Simulation summary

compound & space group & system & functional & remark & result \\
\hline
delafossite silver aluminum oxide & R-3m & +2.4% (10-10) biaxial strain, out-of-plane dimension fixed & DFT-r2SCAN & - & mean nearest-neighbour distance 1.984 Å; shortest Ag–X distance (X in the first shell) 2.169 Å; maximum first-shell bond length around silver 2.169 Å \\
Ta3NbHf2C6 & P3m1 & on the lattice of Ta3NbTi2C6 & DFT-r2SCAN & - & mean nearest-neighbour distance 2.202 Å; Hf-site bond length averaged over the 6 nearest neighbours 2.244 Å \\
orthorhombic TiWTa & Amm2 & constrained to the TaWMo lattice & DFT-r2SCAN & - & mean nearest-neighbour distance 2.741 Å; Ti-site bond length averaged over the 8 nearest neighbours 2.792 Å \\
SrPb3S4 & R-3m & +1% uniaxial strain along [1-100], other dimensions held & DFT-r2SCAN & - & mean nearest-neighbour distance 3.000 Å; shortest S–X distance (X in the first shell) 2.997 Å; maximum first-shell bond length around sulfur 3.038 Å \\
tetragonal V3TaCN3 & P4mm & constrained to the TaNb3CN3 lattice & DFT-r2SCAN & doubtful & mean nearest-neighbour distance 2.113 Å; V-site bond length averaged over the 6 nearest neighbours 2.231 Å \\
rhombohedral Ag4BaSb2 & R-3m & constrained to the SrAg4Sb2 lattice & DFT-PBEsol & - & mean nearest-neighbour distance 2.850 Å; Ba-site bond length averaged over the 14 nearest neighbours 3.554 Å \\
InGa4P3Sb2 & R3m & +3% biaxial strain in the (0001) plane, other dimensions held & DFT-r2SCAN & - & mean nearest-neighbour distance 2.506 Å; shortest Sb–X distance (X in the first shell) 2.626 Å; maximum first-shell bond length around antimony 2.683 Å \\
orthorhombic AlGaIn2As4 & Amm2 & constrained to the In2GaAlSb4 lattice & DFT-r2SCAN & - & mean nearest-neighbour distance 2.716 Å; As-site bond length averaged over the 4 nearest neighbours 2.753 Å \\
potassium nitrate-III & - & +1% (10-10) biaxial strain, out-of-plane dimension fixed & DFT-r2SCAN & - & mean nearest-neighbour distance 1.565 Å; shortest O–X distance (X in the first shell) 1.261 Å; maximum first-shell bond length around oxygen 1.262 Å \\
rhombohedral InSbTe3 & R3m & +3% shear, axes [1-100] and [0001] & r²SCAN+D3(BJ) & - & mean nearest-neighbour distance 2.955 Å; shortest In–X distance (X in the first shell) 2.884 Å; maximum first-shell bond length around indium 3.213 Å \\
trigonal Co2NiSi2 & P3m1 & constrained to the NiCo2Ge2 lattice & DFT-r2SCAN & - & mean nearest-neighbour distance 2.338 Å; average Si-site bond length (first coordination sphere) 2.476 Å \\
CdPbO3 & R-3 & on the lattice of CdSnO3 & DFT-r2SCAN & - & mean nearest-neighbour distance 2.112 Å; Pb-site bond length averaged over the 6 nearest neighbours 2.152 Å \\
orthorhombic CN & Pnnm & +2.4% (010) biaxial strain, out-of-plane dimension fixed & DFT-r2SCAN & - & mean nearest-neighbour distance 1.453 Å; shortest N–X distance (X in the first shell) 1.453 Å; maximum first-shell bond length around nitrogen 1.498 Å \\
double perovskite strontium aluminum niobate & - & +1% (110) biaxial strain, out-of-plane dimension fixed & DFT-r2SCAN & - & mean nearest-neighbour distance 2.099 Å; shortest Nb–X distance (X in the first shell) 1.990 Å; maximum first-shell bond length around niobium 1.995 Å \\
BaCa2LaIr & P4/mmm & on the lattice of BaCa2LaNi & DFT-r2SCAN & - & mean nearest-neighbour distance 3.045 Å; Ir-site bond length averaged over the 6 nearest neighbours 2.860 Å \\
tetragonal ordered Ba0.5Ca0.5Mg & P4/mmm & constrained to the BaSrMg2 lattice & DFT-PBEsol & - & mean nearest-neighbour distance 3.640 Å; Ca-site bond length averaged over the 8 nearest neighbours 3.640 Å \\
Hf2ZrS2Se4 & C2/m & -3% biaxial strain in the (001) plane, other dimensions held & r²SCAN+D3(BJ) & - & mean nearest-neighbour distance 2.592 Å; shortest Hf–X distance (X in the first shell) 2.518 Å; maximum first-shell bond length around hafnium 2.649 Å \\
hexagonal V3Ti2CN4 & P-6m2 & constrained to the Ti2Nb3CN4 lattice & DFT-PBEsol & - & mean nearest-neighbour distance 2.159 Å; V-site bond length averaged over the 6 nearest neighbours 2.159 Å \\
orthorhombic Al7Ag & Cmmm & constrained to the CuAl7 lattice & DFT-r2SCAN & - & mean nearest-neighbour distance 2.756 Å; Ag-site bond length averaged over the 12 nearest neighbours 2.793 Å \\
monoclinic AlGaO3 & P2_1/m & constrained to the ScAlO3 lattice & DFT-HSE06 & - & mean nearest-neighbour distance 1.856 Å; Ga-site bond length averaged over the 6 nearest neighbours 2.076 Å \\
ilmenite-type LN & R-3 & +3% shear, axes [1-100] and [11-20] & DFT-HSE06 & - & mean nearest-neighbour distance 1.923 Å; shortest Nb–X distance (X in the first shell) 1.868 Å; maximum first-shell bond length around niobium 2.135 Å \\
Sc2TiN2 & Immm & on the lattice of Sc2ZrN2 & DFT-r2SCAN & - & mean nearest-neighbour distance 2.238 Å; Ti-site bond length averaged over the 4 nearest neighbours 2.237 Å \\
TiPt5P & P4/mmm & on the lattice of ScPt5P & DFT-r2SCAN & - & mean nearest-neighbour distance 2.567 Å; Ti-site bond length averaged over the 12 nearest neighbours 2.803 Å \\
tetragonal zirconium nitride bromide & P4/nmm & constrained to the ThNBr lattice & DFT-PBEsol & - & mean nearest-neighbour distance 2.539 Å; Zr-site bond length averaged over the 4 nearest neighbours 2.180 Å \\
orthorhombic Ga2Co3B2 & Cmmm & constrained to the Co3Al2B2 lattice & DFT-r2SCAN & - & mean nearest-neighbour distance 2.098 Å; Ga-site bond length averaged over the 14 nearest neighbours 2.620 Å \\
cubic boron nitride & - & uniaxial strain ∥ [001]: +3.6%, transverse dimensions constant & DFT-HSE06 & - & mean nearest-neighbour distance 1.576 Å; shortest N–X distance (X in the first shell) 1.576 Å; maximum first-shell bond length around nitrogen 1.576 Å \\
orthorhombic Ni5Mn & Cmmm & +2.25% shear, axes [100] and [010] & DFT-r2SCAN & - & mean nearest-neighbour distance 2.448 Å; shortest Mn–X distance (X in the first shell) 2.475 Å; maximum first-shell bond length around manganese 2.531 Å \\
tetragonal Zn2Zr7HfMg2 & I4mm & uniaxial strain ∥ [001]: +3%, transverse dimensions constant & DFT-r2SCAN & - & mean nearest-neighbour distance 3.039 Å; shortest Hf–X distance (X in the first shell) 2.913 Å; maximum first-shell bond length around hafnium 3.219 Å \\
monoclinic Sn3Cd3Se2Te4 & C2/m & constrained to the Pb3Sn3Se2Te4 lattice & DFT-r2SCAN & - & mean nearest-neighbour distance 2.977 Å; Cd-site bond length averaged over the 6 nearest neighbours 3.119 Å \\
tetragonal magnesium silicon nitride & I-42d & constrained to the CdSiN2 lattice & DFT-r2SCAN & - & mean nearest-neighbour distance 1.897 Å; Mg-site bond length averaged over the 4 nearest neighbours 2.204 Å \\
PbNi2Sn2O7 & I4/mmm & on the lattice of BaNi2Sn2O7 & DFT-HSE06 & - & mean nearest-neighbour distance 2.121 Å; Pb-site bond length averaged over the 12 nearest neighbours 2.931 Å \\
Li2CrOF5 & Cm & on the lattice of Li2MoOF5 & DFT-r2SCAN & - & mean nearest-neighbour distance 1.805 Å; average Cr-site bond length (first coordination sphere) 1.557 Å \\